First-principles data

Measurements on AlO3Y (Pnma) find a refractive index of 1.95 (single crystal, at 370 nm, Ce-activated). We ran r2SCAN with independent particles and HSE06's gap, at 589 nm on YAH (AlO<sub>3</sub>Y) and found that its RI at 589 nm is 1.86.